Calculated properties

## Ba2Au3AlSn4 (P-4m2), tin-119 Mössbauer spectra
r2SCAN meta-GGA results
average isomer shift relative to CaSnO3 or SnO2: 2.04 mm/s

## WPd12Sn3 (P4/mmm), tin-119 Mössbauer spectra
r2SCAN meta-GGA results
average isomer shift relative to CaSnO3 or SnO2: 1.66 mm/s

## Ca3Sn13 (Amm2), 119Sn Mössbauer spectrum
r2SCAN meta-GGA results
average isomer shift relative to CaSnO3 or SnO2: 2.65 mm/s

## Ca3RhSn3 (C2/m), tin-119 Mössbauer spectra
r2SCAN meta-GGA results
average isomer shift relative to CaSnO3 or SnO2: 1.93 mm/s

## Ba2Rh3Sn5 (Ibam), tin-119 Mössbauer spectra
r2SCAN meta-GGA results
average isomer shift relative to CaSnO3 or SnO2: 1.98 mm/s

## Ba3Rh4Sn16 (I4/mmm), tin-119 Mössbauer spectra
r2SCAN meta-GGA results
average isomer shift relative to CaSnO3 or SnO2: 2.25 mm/s

## La2Ni4Sn3Ge (P-4m2), tin-119 Mössbauer spectra
r2SCAN meta-GGA results
average isomer shift relative to CaSnO3 or SnO2: 1.72 mm/s

## Sr2Au3Sn6 (P-62m), tin-119 Mössbauer spectra
r2SCAN meta-GGA results
average isomer shift relative to CaSnO3 or SnO2: 2.30 mm/s

## BiSn3S6 (P21/m), tin-119 Mössbauer spectra
r²SCAN+rVV10 results
average isomer shift relative to CaSnO3 or SnO2: 2.42 mm/s

## Sr2Sn3Ge (Pmm2), tin-119 Mössbauer spectra
r2SCAN meta-GGA results
average isomer shift relative to CaSnO3 or SnO2: 2.26 mm/s

## Cs2Sn3I8 (C2/m), tin-119 Mössbauer spectra
r²SCAN+rVV10 results
average isomer shift relative to CaSnO3 or SnO2: 4.04 mm/s

## ZrV6Sn4 (R-3m), tin-119 Mössbauer spectra
r2SCAN meta-GGA results
average isomer shift relative to CaSnO3 or SnO2: 1.63 mm/s

## Sn2O(C4O4)·H2O (C2/m), tin-119 Mössbauer spectra
r²SCAN+rVV10 results
average isomer shift relative to CaSnO3 or SnO2: 3.37 mm/s

## Ba2CaGa3Sn4 (P-4m2), tin-119 Mössbauer spectra
r2SCAN meta-GGA results
average isomer shift relative to CaSnO3 or SnO2: 2.32 mm/s

## Ni2InSn2 (Pmmn), 119Sn Mössbauer spectrum
r2SCAN meta-GGA results
average isomer shift relative to CaSnO3 or SnO2: 1.80 mm/s

## PtAgAu2Sn6 (P21/c), tin-119 Mössbauer spectra
r2SCAN meta-GGA results
average isomer shift relative to CaSnO3 or SnO2: 2.39 mm/s